{"formula": "Hg6Cd3ZnS2Te8", "sg": "No. 8", "xc": "r2SCAN", "mean interatomic distance between cadmium and its 4 nearest neighbouring atoms [Å]": 2.737, "mean interatomic distance between zinc and its 4 nearest neighbouring atoms [Å]": 2.601}